Calculated properties

We ran a mean-field microkinetic model on r2SCAN+rVV10//rev-vdW-DF2 (worse than guessing on published processes) on deposition of rhodium on Rh(211) by thermal ALD cycles of Rh(CF3COCHCOCF3)(CO)<sub>2</sub>/O<sub>2</sub> (doses: 10 Pa for 2 s then 100 Pa for 10 s, with 5 s purges, hfac: hexafluoroacetylacetonate) (remark: this model missed its lab check; every site acts as a step edge in the model; the precursor already loosens a ligand as it lands; the model has no sink for the precursor's carbon, so any that stays limits growth; crowding rests on a rough rule; saturation is unsure, as dense layers rebuild the surface; the slab's lower magnetic state isn't used; no growth of Rh, with solid Rh2O3 favoured; that may be false, as this functional puts deposition too far uphill) and found that its net Rh growth per cycle (100 °C) is 0.00 atoms/nm².